VPO5 (C2/c) was studied in r2SCAN, where its shortest distance from V to another atom equals 1.799 Å.